Simulation summary

Ti on Ga's site near the interface of amorphous Al2O3 on amorphous InGa3Zn2O8 (0.4 Å into the amorphous InGa3Zn2O8 from interface 1, at a site bonded to 4 O) was studied in TASK (remark: one site in one model; shallow levels aren't counted), where its stable charge q between the valence and conduction band edges of a-InGa3Zn2O8 equals 1 e.

W on Ga's site near the interface of amorphous HfO2 on amorphous InGa3Zn2O8 (1.5 Å into the amorphous InGa3Zn2O8 from interface 1) was studied in TASK (remark: one site in one model; shallow levels aren't counted; includes a wider rearrangement of the stack), where its stable charge q between the valence and conduction band edges of a-InGa3Zn2O8 equals 3 e.